DFT results

Task: estimate the r²SCAN result for an interstitial Al atom (Al_i) in ZB indium(III) arsenide (in the q = +3 charge state) (remark: the host's gap nearly or wholly closes in this functional).
Answer: stretching force constant between Al and As (the 4 nearest As) 3.1 eV/Å² and stretching force constant between Al and In (the 6 nearest In) 1.5 eV/Å²